Simulation summary

Compound & Space group & System & Functional & Remark & Energy of substitution [eV] \\
\hline
LaMnGe & P4/nmm & Ga substituting for Ge, 1 in 8 & PET-OMat-S (machine-learned potential) & doubtful: it relaxed to a cell whose proportions differ from the given one's by over 8% & 0.68 \\
stannite Cu2CdSnSe4 & I-42m & O substituting for Se, 1 in 16 & SevenNet-l3i5 (machine-learned potential) & - & -0.42 \\